We ran PBEsol on a neutral selenium vacancy (next to 1 Pt and 2 Sn) in a sheet of PtSn$_{2}$S$_{4}$Se$_{2}$ (27-atom supercell, elemental reference states) and found that its defect formation energy is 1.61 eV. When the RhRuMgSi (110) surface (F$\bar{4}$3m) (t$_{film}$ = 10.5 Å) is calculated with PBEsol, the density of states within about 0.2 eV of the Fermi level is 0.534 states/eV per atom.